First-principles data

Pd5Ni5V2 (Pmmm, no. 47) by DFT-LDA => calculated band gap 0.00 eV